According to the Bethe-Salpeter equation for an X-ray absorption spectrum (on r2SCAN's bands), CaLaGa$_3$S$_7$ (P2$_1$) (element: S, site: S3) (remark: at one of S's 7 sites) has a cross-section at the first peak of the S K edge by the Bethe-Salpeter equation of 0.22 Mb.